At the EV93 level, the SnScBa (100) surface (P4/nmm) (9.9-Å-thick slab) shows an electronic density of states near the Fermi level (within about 0.2 eV) of 1.335 states/eV per atom.
According to mBEEF, the RhSrBaGe (11-20) surface (R3m) (6.5-Å-thick slab) has an electronic density of states near the Fermi level (within about 0.2 eV) of 0.787 states/eV per atom.
According to r²SCAN, the NiTiZr2 (110) surface (P4mm) (4.4-Å-thick slab) has an electronic density of states near the Fermi level (within about 0.2 eV) of 1.081 states/eV per atom.
According to BEEF-vdW, NiCo3Ir (R3m) has an electronic density of states near the Fermi level (within about 0.2 eV) of 1.277 states/eV per atom, a DOS spin polarization near E_F of -42.45 % and a largest atomic spin magnetic moment of 1.732 μ_B.
At the vdW-DF2 level, the RhCa2F8 (001) surface (C2/m) (12.7-Å-thick slab) shows an electronic density of states near the Fermi level (within about 0.2 eV) of 0.546 states/eV per atom, a DOS spin polarization near E_F of -97.57 % and a largest atomic spin magnetic moment of 0.653 μ_B.
According to WC, a slab cut parallel to the (010) plane of Au4HfSc (approximately 9 Å in thickness, {100}-oriented in the parent tetragonal frame, mercury in place of the outermost gold) has an electronic density of states near the Fermi level (within about 0.2 eV) of 0.602 states/eV per atom.
According to HSE, Y5PtS4 (I4/mmm) has an electronic density of states near the Fermi level (within about 0.2 eV) of 0.399 states/eV per atom.
According to MGGAC, a sheet of Zr2TaSnSe8 (Pm) (1 layer) has an electronic density of states near the Fermi level (within about 0.2 eV) of 0.261 states/eV per atom.
According to HSE03, the RhNb (001) surface (P2/m) (4.5-Å-thick slab) has an electronic density of states near the Fermi level (within about 0.2 eV) of 1.065 states/eV per atom.
According to MS1, the Ni2B (001) surface (Pnma) (6.2-Å-thick slab) has an electronic density of states near the Fermi level (within about 0.2 eV) of 0.555 states/eV per atom.
According to r2SCAN+rVV10, the Bi2Ni3Te2 (001) surface (C2/m) (11.5-Å-thick slab) has an electronic density of states near the Fermi level (within about 0.2 eV) of 0.608 states/eV per atom.
According to GGA-PBEsol, the Pt2IrLa3 (100) surface (C2/m) (6.9-Å-thick slab) (remark: doubtful) has an electronic density of states near the Fermi level (within about 0.2 eV) of 0.759 states/eV per atom.
According to GGA-PBEsol, the (001) surface of Nb2W2Mo3 (C2/m) (21.1 Å film) has an electronic density of states near the Fermi level (within about 0.2 eV) of 0.628 states/eV per atom.
At the HSE level, a slab cut parallel to the (100) plane of Co4CaAs2 (thickness t ≈ 14 Å (ordered-cell indices), P substitution at the outermost As sites) (remark: doubtful: the cells may be in different spin or electronic states, so their differences needn't come from the stated change) shows an electronic density of states near the Fermi level (within about 0.2 eV) of 0.160 states/eV per atom, a DOS spin polarization near E_F of 35.67 % and a largest atomic spin magnetic moment of 1.904 μ_B.
According to r2SCAN+SOC, the (100) surface of La5IrGa2 (Pbam) (19.8 Å film) has an electronic density of states near the Fermi level (within about 0.2 eV) of 0.957 states/eV per atom.
At the r²SCAN level, the (100) surface of MgHfZn (P4/nmm) (8.0 Å film) shows an electronic density of states near the Fermi level (within about 0.2 eV) of 0.595 states/eV per atom.